Calculated properties

| compound | functional | remark | result |
|---|---|---|---|
| In0.125Al0.875As0.3125P0.6875/GaAs, coherently strained to (001)-oriented GaAs | HSE06 with spin–orbit coupling | - | electron barrier from In0.125Al0.875As0.3125P0.6875 into GaAs 0.091 eV; hole barrier from In0.125Al0.875As0.3125P0.6875 into GaAs -0.745 eV; calculated E_g(In0.125Al0.875As0.3125P0.6875) 1.959 eV; calculated E_g(GaAs) 1.304 eV |
| Sr0.5Ba0.5TiO3/PbGe0.75Hf0.25O3, coherently strained to (001)-oriented KSbO3 | a dielectric-dependent hybrid with spin–orbit coupling | this method failed a lab check: barrier for electrons | electron barrier from Sr0.5Ba0.5TiO3 into PbGe0.75Hf0.25O3 0.281 eV |